BaCuN (space group C2/c) by r2SCAN → computed bandgap 0.00 eV